First-principles data

0.50 ML O/W(110) in the (2×1) phase (3-fold hollow sites), reaction [C4H9S]* + HfCl4 → Cl* + [C4H9S]HfCl3* at a full inhibitor layer of butanethiol (bound by BuSH → C4H9S* + ½ H2; 5.3 per nm²), less one molecule per cell,, 1.70 nm² surface unit cell, gas-phase pressure of 10 Pa by transition-state theory on r²SCAN+rVV10 (remark: not checked against measurements; from a constrained structure, not a true saddle; the reference layer relaxed to a lower form; the top may be a constrained point on the way into the layer; with estimated vibrations) → kB T² d ln k/dT for the reaction from the adsorbed state at 250 °C 1.10 eV, log10 of the frequency factor for reaction of the adsorbed molecule in s⁻¹ at 250 °C 12.7, log10 of the first-order rate constant for reaction of the adsorbed species, in s⁻¹, at 250 °C 2.1, log10 of the rate constant of the reverse reaction in s⁻¹ at 250 °C -1.7, log10 of the site-normalised forward rate (s⁻¹) at 250 °C, reverse step neglected -6.4
TiN(100) (clean surface), reaction TiBr4 → TiBr3* + Br*, 1.16 nm² surface unit cell, gas-phase pressure of 10 Pa by transition-state theory on r²SCAN+rVV10 (remark: this method missed its lab check on sticking probabilities) → kB T² d ln k/dT for the reaction from the adsorbed state at 250 °C 0.98 eV, log10 of the frequency factor for reaction of the adsorbed molecule in s⁻¹ at 250 °C 13.3, log10 of the first-order rate constant for reaction of the adsorbed species, in s⁻¹, at 250 °C 3.8, log10 of the rate constant of the reverse reaction in s⁻¹ at 250 °C 10.6, log10 of the site-normalised forward rate (s⁻¹) at 250 °C, reverse step neglected 3.6
m-HfO2(-111) with surface hydroxyls present as bridging OH (2.3 nm⁻²) and terminal OH (2.3 nm⁻²), reaction [C6H5N]H* + Ru(EtCp)2 → [C6H5N]Ru(EtCp)* + EtCpH (Ru(EtCp)2 = bis(ethylcyclopentadienyl)ruthenium) at a full inhibitor layer of aniline (bound by aniline + OH* → C6H6N* + H2O; 4.6 per nm²), 1.31 nm² surface unit cell, gas-phase pressure of 10 Pa by transition-state theory on HSE06-D3(BJ)//r²SCAN+rVV10 (remark: not checked against measurements; from a constrained structure, not a true saddle; with estimated vibrations) → kB T² d ln k/dT for the reaction from the adsorbed state at 250 °C 10.55 eV, log10 of the first-order rate constant for reaction of the adsorbed species, in s⁻¹, at 250 °C -88.5, lg of the reactive collision probability at the surface at 250 °C -101.5
clean Ru(0001), reaction Ru(EtCp)2 → C14H17Ru* + H* (by C-H scission; Ru(EtCp)2 = bis(ethylcyclopentadienyl)ruthenium) at a full inhibitor layer of imidazole (bound by imidazole → C3H3N2* + ½ H2; 4.4 per nm²), 1.57 nm² surface unit cell, gas-phase pressure of 10 Pa by transition-state theory on r²SCAN+rVV10 (remark: not checked against measurements; the inhibitors move aside, over an unknown barrier; the top may be a constrained point on the way into the layer; with estimated vibrations) → kB T² d ln k/dT for the reaction from the adsorbed state at 250 °C 1.80 eV, log10 of the frequency factor for reaction of the adsorbed molecule in s⁻¹ at 250 °C 12.8, log10 of the first-order rate constant for reaction of the adsorbed species, in s⁻¹, at 250 °C -4.5, log10 of the rate constant of the reverse reaction in s⁻¹ at 250 °C 8.6, lg of the reactive collision probability at the surface at 250 °C -17.5
model native oxide of W: a-WO3, 4.1 OH nm⁻², reaction [C4H9O3P]H* + HfCl4 → [C4H9O3P]HfCl3* + HCl at a full inhibitor layer of butylphosphonic acid (bound by BuPO3H2 + OH* → PC4H10O3* + H2O; 1.4 per nm²), less one molecule per cell,, 1.46 nm² surface unit cell, gas-phase pressure of 10 Pa by transition-state theory on optB88-vdW//r²SCAN+rVV10 (remark: not checked against measurements; one patch of a glass that a learned potential made; with estimated vibrations) → kB T² d ln k/dT for the reaction from the adsorbed state at 250 °C 0.28 eV, log10 of the first-order rate constant for reaction of the adsorbed species, in s⁻¹, at 250 °C 10.5, log10 of the rate constant of the reverse reaction in s⁻¹ at 250 °C 11.7, Arrhenius activation energy for desorption of the gaseous product at 250 °C 0.33 eV, 250 °C desorption rate constant of the gaseous product, as log10(k/s⁻¹) 12.7, lg of the reactive collision probability at the surface at 250 °C 0.0
amorphous SiO2 with 4.1×10¹⁴ OH/cm², reaction O-H* + Cu(hfac)2 → O-Cu(hfac)* + Hhfac (Cu(hfac)2 = bis(hexafluoroacetylacetonato)copper) at a full inhibitor layer of (dimethylamino)trimethylsilane (bound by SiMe3(NMe2) + H* → SiC3H9* + C2H7N; 2.8 per nm²), less one molecule per cell,, 1.45 nm² surface unit cell, gas-phase pressure of 10 Pa by transition-state theory on rev-vdW-DF2//r²SCAN+rVV10 (remark: not checked against measurements; an unconfirmed saddle; one patch of a glass that a learned potential made; the slab has a lower form; with estimated vibrations) → kB T² d ln k/dT for the reaction from the adsorbed state at 250 °C 1.30 eV, log10 of the first-order rate constant for reaction of the adsorbed species, in s⁻¹, at 250 °C -0.3, log10 of the rate constant of the reverse reaction in s⁻¹ at 250 °C 10.8, lg of the reactive collision probability at the surface at 250 °C -11.8
amorphous Al2O3 with 7.2×10¹⁴ OH/cm², reaction [C6H5N]H* + MoO2(acac)2 → [C6H5N]MoO2(acac)* + Hacac (MoO2(acac)2 = bis(acetylacetonato)dioxomolybdenum) at a full inhibitor layer of aniline (bound by aniline + OH* → C6H6N* + H2O; 4.5 per nm²), less one molecule per cell,, 1.11 nm² surface unit cell, gas-phase pressure of 10 Pa by transition-state theory on optB88-vdW//r²SCAN+rVV10 (remark: not checked against measurements; crowded by its periodic images; one patch of a glass that a learned potential made; the slab has a lower form; with estimated vibrations) → kB T² d ln k/dT for the reaction from the adsorbed state at 250 °C 1.48 eV, log10 of the first-order rate constant for reaction of the adsorbed species, in s⁻¹, at 250 °C -3.9
clean Cu(110), reaction MoO2Cl2 → MoO2Cl* + Cl* at a full inhibitor layer of (dimethylamino)trimethylsilane (bound by SiMe3(NMe2) → SiC5H14N* + ½ H2; 1.9 per nm²), 1.08 nm² surface unit cell, gas-phase pressure of 10 Pa by transition-state theory on r²SCAN+rVV10 (remark: not checked against measurements; from a constrained structure, not a true saddle; the top may be a constrained point on the way into the layer; with estimated vibrations) → kB T² d ln k/dT for the reaction from the adsorbed state at 400 °C 1.13 eV, log10 of the frequency factor for reaction of the adsorbed molecule in s⁻¹ at 400 °C 13.6, log10 of the first-order rate constant for reaction of the adsorbed species, in s⁻¹, at 400 °C 5.1, log10 of the rate constant of the reverse reaction in s⁻¹ at 400 °C 2.6, log10 of the site-normalised forward rate (s⁻¹) at 400 °C, reverse step neglected 4.0
Cu2O(100) with 5.6 bridging OH per nm² (a model of copper's native oxide), carrying the product of O-H* + Ru(dmpd)2 → O-Ru(dmpd)* + Hdmpd, reaction Ru(dmpd)* + H2 → RuH* + Hdmpd, 1.43 nm² cell, gas at 10 Pa by transition-state theory on r²SCAN+rVV10 (remark: not checked against measurements; a bond of the adsorbed molecule is much longer than in the gas; a spin crossing wasn't calculated; the precursor's own reaction is doubtful; the reference surface relaxed to a lower form) → kB T² d ln k/dT for the reaction from the adsorbed state at 250 °C 0.15 eV, log10 of the frequency factor for reaction of the adsorbed molecule in s⁻¹ at 250 °C 13.3, log10 of the first-order rate constant for reaction of the adsorbed species, in s⁻¹, at 250 °C 11.9, log10 of the site-normalised forward rate (s⁻¹) at 250 °C, reverse step neglected 2.9
amorphous Si3N4 with 4.3 NH2 and 4.3 NH per nm², carrying the product of N-H* + Ru(acac)3 → N-Ru(acac)2* + Hacac, reaction Ru(acac)2* + H2 → RuH(acac)* + Hacac, 2.33 nm² surface unit cell, gas-phase pressure of 10 Pa by transition-state theory on rev-vdW-DF2//r²SCAN+rVV10 (remark: not checked against measurements; a higher saddle may lie on the way; an approximate top, which may be no true saddle; its edge-sharing tetrahedra may be unusually reactive; one patch of a glass that a learned potential made; the slab has a lower form) → kB T² d ln k/dT for the reaction from the adsorbed state at 250 °C 1.18 eV, log10 of the first-order rate constant for reaction of the adsorbed species, in s⁻¹, at 250 °C -1.3, log10 of the rate constant of the reverse reaction in s⁻¹ at 250 °C 8.9, lg of the reactive collision probability at the surface at 250 °C -15.0
clean Pt(111), reaction MoCl5 → MoCl4* + Cl* at a full inhibitor layer of butylphosphonic acid (bound by BuPO3H2 → PC4H10O3* + ½ H2; 4.8 per nm²), less one molecule per cell,, 1.67 nm² surface unit cell, gas-phase pressure of 10 Pa by transition-state theory on optB88-vdW//r²SCAN+rVV10 (remark: not checked against measurements; the reference layer relaxed to a lower form; with estimated vibrations) → kB T² d ln k/dT for the reaction from the adsorbed state at 400 °C 0.69 eV, log10 of the first-order rate constant for reaction of the adsorbed species, in s⁻¹, at 400 °C 8.0, log10 of the rate constant of the reverse reaction in s⁻¹ at 400 °C 7.5, log10 of the site-normalised forward rate (s⁻¹) at 400 °C, reverse step neglected 4.1
clean Mo(110), reaction [C3H4F3S]* + MoCl5 → Cl* + [C3H4F3S]MoCl4 at a full inhibitor layer of CF3C2H4SH (bound by CF3C2H4SH → C3H4SF3* + ½ H2; 5.9 per nm²), 1.54 nm² surface unit cell, gas-phase pressure of 10 Pa by transition-state theory on r²SCAN+rVV10 (remark: not checked against measurements; a structure isn't fully relaxed; from a constrained structure, not a true saddle; the top may be a constrained point on the way into the layer; with estimated vibrations) → kB T² d ln k/dT for the reaction from the adsorbed state at 400 °C 4.54 eV, log10 of the first-order rate constant for reaction of the adsorbed species, in s⁻¹, at 400 °C -21.6, lg of the reactive collision probability at the surface at 400 °C -35.7